Computed values

crystal & symmetry & case & method & remark & result \\
\hline
Ca2Ir3Si & R-3m, No. 166 & arsenic substituting for silicon (As_Si), 1 in 4 & HSE03+SOC & - & density of states within about 0.4 eV of the Fermi level 0.525 states/eV per atom \\
rutile VO2 & - & tungsten substituting for vanadium (W_V), 12.5% W & r2SCAN & - & density of states within about 0.4 eV of the Fermi level 0.348 states/eV per atom; spin polarisation near the Fermi level 99.39 %; net spin moment of the cell 9.001 μB; largest spin moment on one atom 1.451 μB \\
alpha-GaTe & - & freestanding sheet, 1 layer & GLLB-SC & - & hole mass (harmonic mean over directions) 0.363 m_e \\
WIr8(001) surface & I4/mmm, No. 139 & 3.8 Å film & r2SCAN & doubtful & density of states within about 0.2 eV of the Fermi level 1.623 states/eV per atom \\
zinc-blende GaAs & F-43m & Sb substituting for Ga, 1 in 16 & SCAN+rVV10 & doubtful: it includes the strain energy of another functional's geometry & substitution energy 2.6 eV \\
La4Ag3Sn(100) surface & I4/mmm, No. 139 & 10.8 Å film & LDA & - & density of states within about 0.2 eV of the Fermi level 1.142 states/eV per atom \\
ScSbSeTe2 & C2/m, No. 12 & neutral selenium-site vacancy (V_Se) (next to 6 Sc), 30-atom cell & rVV10 & doubtful: it relaxed to a cell whose proportions differ from the given one's by over 8% & density of states within about 0.4 eV of the Fermi level 0.311 states/eV per atom \\
Pt2AuGa2(100) surface & P4/mbm, No. 127 & 7.4 Å film & HSE06 & - & work function 5.0 eV \\
CdZnSSe & Pmm2 & B substituting for Zn (site 2 of 3), 1 in 6 & WC & doubtful: it includes the strain energy of another functional's geometry & substitution energy 2.7 eV \\
Y4ZnAl & - & (101) film, about 10 Å thick, with Lu for the outermost Y & MS-PBEl & - & calculated band gap 0.0 eV \\
LaYPS & R3m & Te substituting for S, 1 in 7 & HSE06 & - & density of states within about 0.4 eV of the Fermi level 0.304 states/eV per atom \\
Cs2Mn3Te4 & Ibam, No. 72 & neutral cesium-site vacancy (V_Cs), 36-atom cell & PBEsol & not the ground state; doubtful: it relaxed to a cell whose proportions differ from the given one's by over 8% & net spin moment of the cell 59 μB; largest spin moment on one atom 4.354 μB \\
Au3Ag4 & Immm, No. 71 & - & PBEsol & without LO-TO splitting & top optical phonon 164 cm-1 \\
LaIrIn4 & Pmma, No. 51 & - & HSE06 & doubtful: the average over energy may be far from the value at the Fermi level itself, and can even change the other way & density of states within about 0.4 eV of the Fermi level 0.333 states/eV per atom \\
V3Ni2(110) surface & I4/mmm, No. 139 & 7.0 Å film & r2SCAN & - & density of states within about 0.2 eV of the Fermi level 1.419 states/eV per atom \\
Na5AgAs2 & C2/m, No. 12 & - & r2SCAN & - & median energy of the optical transitions 3.504 eV \\
AgGe2As3(010) surface & Cc, No. 9 & 12.2 Å film & HSE06 & - & surface energy 0.5 J/m2 \\
Ba4N2HBr(11-20) surface & R-3m, No. 166 & 6.0 Å film & PBEsol & - & ionization energy 2.4 eV \\
NbCoAl & Pnma & (010) surface, 5.8 Å film & HSEsol & - & density of states within about 0.2 eV of the Fermi level 0.436 states/eV per atom \\
Ba3VO5 & I4/mcm, No. 140 & - & r2SCAN & doubtful & calculated widest gap near the Fermi level 1.841 eV; calculated gap between filled and empty levels 0.376 eV \\
ordered BaS0.25Se0.75 & R-3m, No. 166 & - & HSE06 & - & calculated band gap 2.9 eV \\
HfNbNiSi2 & C2/m & (010) surface, 5.7 Å film & r2SCAN & - & work function 4.4 eV \\
ordered MoSe1.5Te0.5 & Pm, No. 6 & indium substituting for molybdenum (In_Mo) (next to 2 Mo, 5 Se and 1 Te), 1 in 8 & r2SCAN & doubtful: it includes the strain energy of another functional's geometry & substitution energy 1.8 eV \\
AgS2 & Fmmm, No. 69 & - & rVV10 & - & density of states within about 0.4 eV of the Fermi level 0.204 states/eV per atom \\